Simulation summary

When rhombohedral Cu2TcBr6 (space group R-3, no. 148) is calculated with r2SCAN+rVV10, the Λ50 at 300 K (phonon BTE, r2SCAN) is 15.4 nm and the four-phonon contribution to the total scattering rate of heat-carrying phonons at 300 K (BTE, r2SCAN) is 19.0 %. We ran Meep, on r2SCAN on hexagonal HfMnGe (space group P-62m, no. 189) and found that its wire-grid polarizer extinction ratio at 365 nm is 29.3 dB and its transmittance of the wire-grid polariser at a wavelength of 365 nm is 65 %. When tetragonal AgCuCdSiTe4 (space group I-4, no. 82) is calculated with hybrid DFT (HSE06), the enthalpy of formation is -0.3 eV atom⁻¹. When orthorhombic La3InTe6 (space group Pnnm, no. 58) is calculated with r2SCAN+rVV10, without spin-orbit coupling, over all directions, the electron effective mass is 0.54 mₑ.